Computed values

Ga2 Mg1 Nb1 [P4/mmm, No. 123], neutral niobium vacancy defect, 32-atom host supercell, chemical potentials taken from the elemental phases; optPBE-vdW (remark: doubtful: it includes the strain energy of another functional's geometry); formation energy -0.62 eV
Mg1 O8 Zn7 [C2, No. 5], neutral zinc vacancy defect (site 3 of 4), 32-atom host supercell, chemical potentials taken from the elemental phases; HSE (remark: doubtful: it includes the strain energy of another functional's geometry); formation energy 7.15 eV
Hf1 Rh1 Sn1 [P-62c, No. 190], neutral tin-on-rhodium antisite (10-fold site), 36-atom host supercell, chemical potentials taken from the elemental phases; HSE (remark: doubtful: it includes the strain energy of another functional's geometry); formation energy 3.18 eV
Ca4Pt3Ag [R-3m], neutral Ca-on-Pt antisite (8-fold site), 32-atom cell, from the pure elements; PET-MAD-S 1.6 (machine-learned potential); formation energy 2.39 eV
Cd1 S1 Te2 Zn2 [C222, No. 21], neutral tellurium-on-cadmium antisite, 24-atom host supercell, chemical potentials taken from the elemental phases; GGA-PBEsol; formation energy 1.86 eV
Cu1 F6 Rh1 [R-3, No. 148], neutral hydrogen in an interstitial position, 32-atom host supercell, chemical potentials taken from the elemental phases; HSE (remark: doubtful: it includes the strain energy of another functional's geometry); formation energy -1.97 eV
Hf1 Pt9 Sn2 [P4/mmm, No. 123], neutral hafnium-on-platinum antisite (site 2 of 4), 24-atom host supercell, chemical potentials taken from the elemental phases; r²SCAN; formation energy -0.88 eV
Ca1 Mo6 Te6 [P-6, No. 174], neutral calcium-on-molybdenum antisite (site 1 of 2), 26-atom host supercell, chemical potentials taken from the elemental phases; GGA-PBEsol; formation energy 0.57 eV
Hf3Ta2Ga3 [P-31m], neutral Ta-on-Ga antisite, 48-atom cell, from the pure elements; GGA-PBEsol; formation energy 2.01 eV
Mo11 W1 [Immm, No. 71], neutral molybdenum vacancy defect (site 5 of 5), 24-atom supercell, W-rich conditions; HSE (remark: doubtful: it includes the strain energy of another functional's geometry); formation energy 3.95 eV
Ge1 Si14 Sn1 [R3m, No. 160], neutral silicon vacancy defect (site 7 of 14), 48-atom host supercell, chemical potentials taken from the elemental phases; r2SCAN+rVV10 (remark: doubtful); formation energy 3.75 eV
NaCr5Se8 [C2/m], neutral Se vacancy (site 4 of 4), 28-atom cell, from the pure elements; GGA-PBEsol (remark: doubtful: it relaxed to a cell whose proportions differ from the given one's by over 8%); formation energy 2.45 eV